According to DFT-PBEsol, δ-HfN has an electronic DOS in a window of about ±0.2 eV centered on the Fermi energy of 0.302 states/eV per atom and a mean Fermi speed of 10.99 10⁵ m/s.